Calculated properties

PBEsol run on W3MoSi8 (space group P2/m), Mn substituting for W (site 1 of 2), 1 in 6 finished: unit-cell edge length a = 4.492 Å, b-axis lattice constant = 4.505 Å, cell parameter along the c axis = 7.800 Å, mean distance between the dopant and its 10 nearest neighbours = 2.557 Å, ΔV/V (per-atom volumes) = -1.532 %